Simulation summary

Task: estimate the SCAN+rVV10 result for InB6Sb7 (R3).
Answer: m$_{h}$* (harmonic average over directions) 0.186 m_e

Q: What does DFT (PBEsol) give for ordered Ba$_{0.5}$Sr$_{0.5}$AgO$_{4}$ (#1) (constrained to the BaSrCu$_{2}$O$_{8}$ lattice) (remark: doubtful)?
A: The m$_{h}$* (harmonic average over directions) is 3.053 m_e.